With DD-r2SCANH+SOC, we obtain for CaRb₂Br₂I₂ (I4/mmm) a computed VBM–CBM gap of 6.23 eV.

With PBEsol+DMFT, we obtain for Nb₂Se₅ (C2/c) a maximum dynamically screened moment of a d shell in the paramagnetic state of 0.064 Bohr magnetons, a largest instantaneous d-shell moment m_inst of 1.699 Bohr magnetons and a ratio of the quasiparticle effective mass to the band mass of 1.090.

With rigid-ion Morse (force field), we obtain for SnBa₂O₄ (Pbam) (remark: doubtful: it relaxed to a cell whose proportions differ from the given one's by over 8%) a modulus of rigidity (Hill average) of 36.81 GPa, a modulus of elasticity (Hill average) of 96.79 GPa, a Poisson's ratio (Hill) of 0.315, a polycrystalline P-wave velocity of 4.607 km/s, a shear sound speed (polycrystalline) of 2.396 km/s and an elastic-constant Debye temperature TD of 310.9 K.

Calculations on antifluorite K₂S (+1% axial strain in the [111] direction) with r2SCAN yield a computed VBM–CBM gap of 2.75 eV.

With HSE06+D3, we obtain for HCl phase III (1 GPa) a computed minimum direct band gap of 7.379 eV.

Calculations on Mo₇Ta (Cmmm) with EAM (force field) yield a volume of 15.9 Å³ per atom.

Calculations on SnCdPAs (I2₁2₁2₁) with r2SCAN yield an average electron effective mass of 0.03 mₑ.

Calculations on Sn2Si5Ge (Pm) with PBEsol yield a polycrystalline P-wave velocity of 5.718 km/s, a shear sound speed (polycrystalline) of 3.329 km/s and an elastic-constant Debye temperature TD of 382.8 K.

With HSEsol, we obtain for Ba2YS3 (P-3m1) a computed VBM–CBM gap of 0.00 eV.

Calculations on Mo₃As (Pm3̄n) with PET-OMat-S (machine-learned potential) yield a ΔEf of -0.04 eV/atom.

Calculations on FePdOTe (P4/nmm) (-1% axial strain in the [110] direction) with MACE-MPA-0 (machine-learned potential) (remark: doubtful: this method may have relaxed the cell to another structure than the given one; without LO-TO splitting) yield a highest optical phonon frequency at Γ of 485 cm-1.

With CAM-B3LYP, we obtain for AuSrP (Cmcm) a computed VBM–CBM gap of 1.94 eV.

Calculations on Zn₆TiSc₂ (P6/mmm) with rVV10 yield a computed VBM–CBM gap of 0.00 eV.

Calculations on Pt₃Nb₂ (I4/mmm) (in the Hf₂Pt₃ lattice) with PBEsol+DMFT yield a maximum dynamically screened moment of a d shell in the paramagnetic state of 0.197 Bohr magnetons, a largest instantaneous d-shell moment m_inst of 1.730 Bohr magnetons and a ratio of the quasiparticle effective mass to the band mass of 1.111.

Calculations on NbW₃Si₈ (P4/mmm) with r2SCAN+SOC yield a ΔEf of -0.32 eV/atom.

Calculations on HfZrCo2Zn (Imm2) (+1.5% uniaxial strain along [010]) with HSE12s yield a density of electronic states g(E) within roughly 0.2 eV on either side of the Fermi level of 0.574 states/eV per atom, an E(ε) − E(0) of 2.118 meV per atom and an axial stress under uniaxial loading (tensile positive) of 2.956 GPa.